Computed values

HSE06 predicts that a sheet of ZrSSe has a theoretical E_gap of 1.33 eV. r²SCAN predicts that rhombohedral InBSb2 (space group R3m, rhombohedral) (at 1 GPa) has a lattice parameter a of 4.113 angstrom, a c lattice constant of 21.14 angstrom, a density of 5.937 g/cc, an average distance from each atom to its closest neighbor of 2.431 angstrom, a smallest first-neighbour distance of indium of 2.711 angstrom and a maximum distance from In to its first-shell neighbors of 2.794 angstrom. LDA gives Ga2NP (space group P4/mmm) a theoretical E_gap of 0.00 eV. GFN1-xTB (tight binding) predicts that rhombohedral ordered Ge0.2Si0.8 (space group R3m, rhombohedral) (under biaxial strain of -1% in the (10-10) plane) has a cell volume per atom of 22.1 Å3/atom.